DFT results

Q: What does r²SCAN+rVV10 give for plutonium monoantimonide (PuSb) (P4/mmm)?
A: The nearest neighbours (Pu–Pu) is 3.21 Å and the nearest neighbours (Sb–Sb) is 3.21 Å.